Simulation summary

We ran LAK on r²SCAN geometries on a Ga atom (bonded to 4 O; 2.60 Å from the defect) at interstitial H (charge -1; as H on metal; nearest metals Ga at 1.5 Å, Ga at 2.5 Å, Ga at 2.6 Å, Zn at 3.2 Å and Ga at 3.4 Å) in underdense amorphous InGaZnO4 of density 5.53 g/cm³ (remark: such values missed their lab check; a learned potential made the glass; usually not the lowest form at this charge; includes a lasting rearrangement of the glass) and found that its quadrupole coupling C_Q of ⁷¹Ga is -9.7 MHz.
When interstitial O in amorphous In-Ga-Zn oxide (In:Ga:Zn = 3:1:1) (at a site where it rests at charge 0 as a peroxide ion, with O bonded to In at 2.23 Å, In at 2.26 Å, and O bonded to In at 2.08 Å, Ga at 2.14 Å) is calculated with DD-PBE0 (remark: a learned potential made the glass; not checked against measurements, and a related check on crystals missed; a single hole may be bound too weakly; one site in one model), the effective correlation energy U is -1.08 eV.
We ran rev-vdW-DF2//r²SCAN+rVV10 on the reaction O-H* + SiH2I2 → O-SiH2I* + HI on amorphous SiO2 surface with an OH density of 4.1 nm⁻² (1.45 nm² cell) (remark: not checked against measurements; one patch of a glass that a learned potential made; the slab has a lower form) and found that its reaction energy (from the separated reactants to the adsorbed products) is -0.58 eV, its reaction energy (from the separated reactants to the separated products) is -0.37 eV and its desorption energy of the gaseous product is 0.21 eV.
We ran HSE06-D3(BJ)//r²SCAN+rVV10 on the reaction AsH3(g) + H* → AsH2* + H2(g) (exchange with a surface group; the two bonds swap partners) at a surface Ge atom on H-covered Ge(111) (1.25 nm² cell) (remark: not checked against measurements) and found that its adsorption energy before reaction (negative if bound) is -0.24 eV, its reaction energy (from the separated reactants to the separated products) is -0.65 eV, its reaction energy (from the separated reactants to the adsorbed products, before desorption) is -0.70 eV and its desorption energy of the gaseous product is 0.05 eV.
We ran r²SCAN-D4//ωB97X-D3(BJ) on the gas-phase dissociative electron attachment e⁻ + Zr(MeCp)2(OMe) → Zr(MeCp)2⁻ + OCH3 (remark: not checked against measurements) and found that its thermochemical threshold energy at 0 K is 4.12 eV.
When the reaction H(g) + Cl* → HCl(g) (abstraction by a radical) at a surface Ge atom next to Ge on Si(001) surface with a 2×1 surface unit cell and Cl termination (2.36 nm² cell) is calculated with rev-vdW-DF2//r²SCAN+rVV10 (remark: r2SCAN+rVV10 missed its lab check on barriers), the activation barrier (from the adsorbed state) is 0.02 eV, the transition-state energy (relative to the separated reactants) is -0.05 eV, the reverse barrier (from the adsorbed products) is 1.28 eV and the overall barrier (largest rise from any state to a later one, desorption included) is 0.28 eV.
When the reaction Si-N + NH3 → Si-NH2 + H-N of one molecule with one Si-N bond in a-Hf2Si2O5N2 (mean over 3 typical bonds) is calculated with rev-vdW-DF2 on r²SCAN+rVV10 geometries (remark: barely checked against measurements; a learned potential made the glass; probably about 0.2 eV too low, to judge by coupled cluster on molecules; the search is unsure in glasses with a metal; at some sites the attacked bond doesn't fully break; at some sites a higher saddle may lie on the way), the transition-state energy (relative to the free gas and the empty glass) is 2.10 eV.
When a single silicon adatom on the silicon-terminated (011) face of MnP-structured PdSi (ideal cut, lowest-energy termination) is calculated with r2SCAN meta-GGA (remark: this method missed its lab check on pure metals' adatoms; this ideal face wouldn't be stable in equilibrium), the migration barrier (along [100]) is 0.71 eV and the migration barrier (across [100]) is 0.68 eV.
When the conversion of adsorbed CH2CCH and adsorbed oxygen into adsorbed CHCCH and adsorbed OH on Ru(10-11) is calculated with rev-vdW-DF2, the C-H distance in the transition state (breaking bond) is 1.40 Å, the H-O distance in the transition state (forming bond) is 1.31 Å, the magnitude of the transition state's imaginary frequency (rigid slab) is 1585 cm-1, the net Bader charge on the adsorbate in the transition state is -1.35 e and the zero-point correction to the forward barrier is -0.13 eV.
We ran DFT-LDA on the tetragonal P42/nmc phase of ZrO2 with Sn on 6.25% of the cation sublattice and charge-uncompensated vacancies on 1.56% of the O sublattice (stress-free, one quasi-random Zr30Sn2O63 cell) (remark: the same calculation in r2SCAN+rVV10 missed its lab check) and found that its energy relative to the polar Pca21 phase is 1.1 meV per formula unit.
When an O atom (neighbours Ga at 1.84 Å (which has 4 O), Zn at 2.06 Å (5 O), Zn at 2.08 Å (5 O), Zn at 2.15 Å (4 O)) in a-In–Ga–Zn–O with cation ratio In:Ga:Zn = 1:1:2 (defect-free, quenched sample 3) is calculated with r²SCAN ΔSCF (remark: not checked against measurements; a learned potential made the glass), the core-level O 1s binding-energy shift (relative to its element's mean in the defect-free film) is 0.04 eV.
When the gas-phase reaction GeF4 + H2O → GeF3(OH) + HF is calculated with ωB97M(2)//PBE0-D3(BJ) (remark: not checked against measurements; the barrier from the reactants' complex may be much higher), the activation enthalpy at 298 K (one step, from separated reactants) is 53.8 kJ/mol.
We ran HSE06 on r²SCAN geometries on a Zn atom (neighbours O at 1.89 and 1.90 Å; H at 1.73 Å; nearest metal Zn at 2.83 Å; 1.73 Å from the defect) with the most spin in its sphere at an O vacancy holding one H (charge 0; as H on metal; the missing O was bonded to 1 Ga and 3 Zn; nearest metals Zn at 1.8 Å, Ga at 1.9 Å, Zn at 2.2 Å, Zn at 2.7 Å and Zn at 3.5 Å) in a-In–Ga–Zn–O with cation ratio In:Ga:Zn = 1:3:6 (remark: not checked against measurements; a learned potential made the glass; it may ionize in a larger cell; the isotropic part lacks core polarization; this form is never the stable one in HSE06) and found that its isotropic ⁶⁷Zn hyperfine coupling is 270 MHz, its principal ⁶⁷Zn hyperfine value (smallest in size) is 258 MHz, its principal ⁶⁷Zn hyperfine value (middle in size) is 260 MHz and its principal ⁶⁷Zn hyperfine value (largest in size) is 292 MHz.
When Ga-doped polar orthorhombic Hf0.5Zr0.5O2 (Pca2₁) with Ga on 6.25% of cation sites and charge-compensating vacancies on 1.56% of O sites ((111) film at -1% biaxial strain, one quasi-random Hf15Zr15Ga2O63 cell, uniform polarization reversal with oxygen crossing the cation planes, through Pbcm) is calculated with r²SCAN+rVV10, the mean travel of the anions relative to the cations is 0.735 Å and the effective charge of an anion over its travel is -2.02 e.
We ran r²SCAN+rVV10 on the reaction ZrH3* + F* + H2(g) → ZrH4* + HF(g) at a top Zr atom (originally bonded to 6 F) on β-ZrF4(100) (1.54 nm² cell) (remark: not checked against measurements) and found that its reaction energy of the ligand's uptake is 2.23 eV.
When gaseous Si(CF3)Cl3⁺ (doublet, cation of: trichloro(trifluoromethyl)silane) is calculated with ωB97X-D3(BJ), the zero-point energy is 0.552 eV, the lowest harmonic wavenumber is 48 cm-1 and the highest harmonic wavenumber is 1388 cm-1.
We ran r2SCAN meta-GGA on boron-doped GaN, hexagonal BN-like polymorph with planarity enforced, 4.17% cation-site doping (stress-free, one quasi-random Ga46B2N48 cell) (remark: not checked against measurements) and found that its lattice constant a is 3.250 Å and its lattice constant c is 4.908 Å.
When a Si atom (in H9NSi3; bonded to 3 H and N) of reacted trisilylamine (rearranged) on pristine TiN (100) facet (coverage 0.86 per nm²) is calculated with r²SCAN on r²SCAN+rVV10 geometries (remark: other products may be lower), the Bader charge of Si (ground state) is 2.72 e, the Bader charge of Si (with the core hole, counting its charge) is 1.96 e and the adsorbate's gain of Bader electrons with the core hole (which overstates the charge transfer) is 0.57.
We ran CCSD(T)//ωB97X-D3(BJ) on the gas-phase dissociative electron attachment e⁻ + tBuSH → CH3C(CH2)(CH3)SH + H⁻ (parent molecule: tert-butanethiol) (remark: not checked against measurements) and found that its thermochemical threshold energy at 0 K is 3.55 eV.
We ran r2SCAN meta-GGA on an Au interstitial (Au_i) in baddeleyite-type hafnium dioxide (charge +3, atom: Au with 4 O at 1.98 to 1.99 Å and 2 Hf at 2.64 Å, part of the defect) and found that its Bader charge of Au (ground state) is 0.98 e.
We ran r2SCAN meta-GGA on an O atom (bonded to 3 In and 1 Zn; 3.20 Å from the defect) at interstitial H (charge -1; as a hydroxyl; nearest metals In at 2.4 Å, In at 2.4 Å, In at 2.5 Å, In at 2.9 Å and Ga at 3.0 Å) in amorphous In-Ga-Zn oxide (In:Ga:Zn = 4:1:1) (remark: not checked against measurements; a learned potential made the glass; metals trap two of the electrons, and in HSE06 such forms are almost never as stable as charge +1; includes a lasting rearrangement of the glass; without the cell's charged background, about 0.2 eV higher per unit of positive charge; with the core hole its sign may differ) and found that its initial-state O 1s binding-energy shift (relative to its element's mean in the defect-free film) is 0.45 eV and its initial-state O 1s binding-energy shift (relative to the same atom without the defect) is 0.06 eV.
We ran r²SCAN on HSE06 geometries on a Ti vacancy defect (VTi) in anatase (titania) (charge 0, spin 1, about C1 symmetry, nucleus: O with 3 Ti at 1.94 to 1.97 Å, 2.86 Å from the atom with the most spin) (remark: the state is in doubt) and found that its quadrupole coupling eQVzz/h of ¹⁷O is -0.85 MHz and its net spin on the atom (in its Voronoi cell) is 0.013 electrons.
We ran r²SCAN+rVV10 on the band of the Si-C stretch of CH2 bonded to C and Si (mixed with the skeletal bend at Si bonded to C, two Cl and Si; one mode per cell) at the reacting site after the step Si-H* + Si(nPr)Cl3 → Si-Si(nPr)Cl2* + HCl on 2×1-reconstructed (100) face of silicon with one hydrogen atom chemisorbed on every dimer atom (1.2 nm² cell) (remark: the product may have lower forms) and found that its mean length of the stretching bonds is 1.861 Å, its Cartesian force constant between the bond's two atoms (along the bond) is 14.1 eV/Å² and its share of the named motion in the band is 52 %.
When an O atom (neighbours Ga at 1.86 Å (which has 5 O), Ga at 1.88 Å (4 O), Ga at 1.90 Å (5 O)) in amorphous Ga2O3 (defect-free, quenched sample 4, rearranged to a lower form, 1 eV broadening, energy scale calibrated to ZnO's measured peak) is calculated with r²SCAN with half a core hole (remark: not checked against measurements; a learned potential made the glass), the peak cross-section of the O K-edge absorption (1st of 5 peaks) is 0.70 Mb, the peak cross-section of the O K-edge absorption (2nd of 5 peaks) is 1.51 Mb, the peak cross-section of the O K-edge absorption (3rd of 5 peaks) is 1.14 Mb, the peak cross-section of the O K-edge absorption (4th of 5 peaks) is 0.77 Mb and the peak cross-section of the O K-edge absorption (5th of 5 peaks) is 0.45 Mb.